According to PBE+U, GdAgAl (space group P21/m) has a total magnetic moment per atom of 0.0 μB/atom.

At the PET-OMat-S (machine-learned potential) level, a sheet of BiSb3Te6 (+1% biaxial strain in its plane) shows an elastic strain energy of 1.356 meV atom⁻¹ and a mean normal membrane stress (tension positive) of 0.641 N/m.

At the PBE level, MoNi2Sn (space group Fm-3m) (+1% biaxial strain in the (001) plane) shows a total magnetic moment per atom of 0.3 μB/atom.

According to PBE, GeSb (space group P4/mmm) has a ρ of 6.366 g/cm^3, an average nearest-neighbor distance ⟨d_NN⟩ of 2.920 angstrom, a unit-cell parameter a of 2.947 angstrom, a cell length c of 5.840 angstrom and a shortest Ge nearest-neighbor distance of 2.920 angstrom.

According to PBE+D3(BJ), the magnesium tin oxide MgSn3O4 (space group P4mm, No. 99) has a lowest zone-center optical phonon frequency (negative if imaginary) of 36.28 cm⁻¹.

At the PBE level, the yttrium gallium aluminum nitride YGaAlN3 (space group P2_1, No. 4) (+0.8% uniaxial strain along [010]) shows a computed minimum direct band gap of 2.697 eV.

According to LAK, AlB2-type YB2 (space group P6/mmm, No. 191) has an enthalpy of formation of -0.6 eV/atom.

According to LAK, the Nb-W compound NbW6 (space group Fmmm, No. 69) (-3% uniaxial strain along [100], other dimensions held) (remark: doubtful: the k-mesh, or the interpolation on it, may be too coarse) has a mean density of states in a window of roughly ±0.2 eV centred on E_F of 0.358 states/eV per atom.